With r²SCAN+rVV10, we obtain for AuSn2Bi (R3m) an interband part of Im ε(ω) at a photon energy of 0.5 eV of 107, an interband part of Im ε(ω) at a photon energy of 0.75 eV of 84, an interband part of Im ε(ω) at a photon energy of 1 eV of 53, an interband part of Im ε(ω) at a photon energy of 1.25 eV of 43, an interband part of Im ε(ω) at a photon energy of 1.5 eV of 28 and an interband part of Im ε(ω) at a photon energy of 2 eV of 17.

With HSE, we obtain for (HNO3)(XeF2) (Pnma) a theoretical minimum direct band gap of 4.72 eV, a theoretical band gap in the presence of spin-orbit coupling of 4.58 eV and a theoretical minimum vertical band gap in the presence of SOC of 4.58 eV.

Calculations on Cs3Ag2BaBr9 (P-3m1) with r²SCAN+rVV10 yield a mean Cs Bader volume of 41.1 Å³, a mean Ag Bader volume of 17.1 Å³, a mean Ba Bader volume of 26.4 Å³ and a mean Br Bader volume of 38.9 Å³.

With r²SCAN, we obtain for Pd5Ga3 (Cmmm) a 11 component of the elastic stiffness tensor in Voigt notation of 209 GPa, a 12 component of the elastic stiffness tensor in Voigt notation of 133 GPa, a 13 component of the elastic stiffness tensor in Voigt notation of 150 GPa, a 22 component of the elastic stiffness tensor in Voigt notation of 212 GPa, a 23 component of the elastic stiffness tensor in Voigt notation of 138 GPa and a 33 component of the elastic stiffness tensor in Voigt notation of 229 GPa.